r2SCAN+SOC gives MnCo2Ni5 (Fmm2) an orbital magnetic moment of manganese with spins along the b axis of 0.013 Bohr magnetons and a manganese orbital moment m_orb for S ∥ c of 0.016 Bohr magnetons. r2SCAN+SOC predicts that orthorhombic K₂LiMnP₂ (Ibam) has an orbital magnetic moment of manganese with spins along the b axis of 0.003 Bohr magnetons and a manganese orbital moment m_orb for S ∥ c of 0.005 Bohr magnetons. r2SCAN+SOC gives CrMnGa (I4mm) a chromium orbital moment m_orb for S ∥ c of -0.017 Bohr magnetons, a manganese orbital moment m_orb for S ∥ c of 0.013 Bohr magnetons, a gallium orbital moment m_orb for S ∥ c of -0.004 Bohr magnetons, an orbital moment per Cr atom (M ∥ a) of -0.016 Bohr magnetons, an orbital moment per Mn atom (M ∥ a) of 0.011 Bohr magnetons and an orbital moment per Ga atom (M ∥ a) of -0.001 Bohr magnetons. r2SCAN+SOC gives rhombohedral BaMn(BO₃)₂ (R3̄) a manganese orbital moment m_orb for S ∥ c of -0.015 Bohr magnetons and an orbital moment per Mn atom (M ∥ a) of -0.016 Bohr magnetons. r2SCAN+SOC gives orthorhombic Hf₂ZrMn (Cmcm) a hafnium orbital moment m_orb for S ∥ c of -0.010 Bohr magnetons, a zirconium orbital moment m_orb for S ∥ c of -0.015 Bohr magnetons, an orbital moment per Hf atom (M ∥ a) of -0.008 Bohr magnetons and an orbital moment per Zr atom (M ∥ a) of -0.020 Bohr magnetons. r2SCAN+SOC gives tetragonal V₂Co₂Ir₂ZnAl (P4̄m2) a cobalt orbital moment m_orb for S ∥ c of 0.034 Bohr magnetons, an iridium orbital moment m_orb for S ∥ c of 0.018 Bohr magnetons and an orbital moment per Co atom (M ∥ a) of 0.030 Bohr magnetons. r2SCAN+SOC gives monoclinic FePd₆Au₂ (C2/m) an orbital moment per Fe atom (M ∥ a) of 0.046 Bohr magnetons and an orbital magnetic moment of iron with spins along the b axis of 0.060 Bohr magnetons. r2SCAN+SOC predicts that tetragonal Hf₂VPt₉ (P4/mmm) has a vanadium orbital moment m_orb for S ∥ c of 0.037 Bohr magnetons and an orbital moment per V atom (M ∥ a) of 0.014 Bohr magnetons. r2SCAN+SOC gives hexagonal FeB₄ (P6₃/mmc) an iron orbital moment m_orb for S ∥ c of 0.011 Bohr magnetons and an orbital moment per Fe atom (M ∥ a) of 0.012 Bohr magnetons. r2SCAN+SOC gives VFeRhGa (F-43m) an orbital magnetic moment of iron with spins along the b axis of 0.036 Bohr magnetons, an orbital magnetic moment of rhodium with spins along the b axis of 0.013 Bohr magnetons, an orbital moment per Fe atom (M ∥ a) of 0.036 Bohr magnetons and an orbital moment per Rh atom (M ∥ a) of 0.006 Bohr magnetons. r2SCAN+SOC predicts that trigonal TiMnAs₂ (P3̄m1) has a manganese orbital moment m_orb for S ∥ c of 0.013 Bohr magnetons and an orbital moment per Mn atom (M ∥ a) of 0.020 Bohr magnetons. r2SCAN+SOC predicts that tetragonal Ni₉Pt₂Sb (P4/mmm) has an orbital moment per Pt atom (M ∥ a) of 0.098 Bohr magnetons.